Calculated properties

| Crystal | Space group | Functional | Remark | Result | experimental value |
|---|---|---|---|---|---|
| MnBiO2F2 | C2/c | r2SCAN+rVV10 | the magnetic order is undecided | magnetic moment 0.00 μB/atom | - |
| Mn5Mg3O12 | P1 | DFT (PBE) | - | formation energy -2.01 eV/atom | - |
| AlRaTlF6 | P4/nmm | r2SCAN meta-GGA | - | calculated band gap 5.69 eV | - |
| scheelite-type silver perrhenate | - | r2SCAN meta-GGA | - | bulk modulus 48 GPa | bulk modulus = 31 GPa |